crystal, case, method, remark, lattice thermal conductivity at 300 K (1e17 defects/cm³) [W/(m K)], lattice thermal conductivity at 300 K (1e18 defects/cm³) [W/(m K)], lattice thermal conductivity at 300 K (1e19 defects/cm³) [W/(m K)], lattice thermal conductivity at 300 K (1e20 defects/cm³) [W/(m K)], lattice thermal conductivity at 300 K (1e21 defects/cm³) [W/(m K)]
zincblende silicon carbide, "Bᵢ defect, +3 charge state, excluding phonon scattering by free carriers", PBEsol (partly with r2SCAN force constants) + T-matrix and Boltzmann transport, the same calculation in r2SCAN missed its lab check on dopants that give free carriers; the defect's scattering is probably a little low; may not be converged in the phonon mesh, 482, 478, 444, 326, 189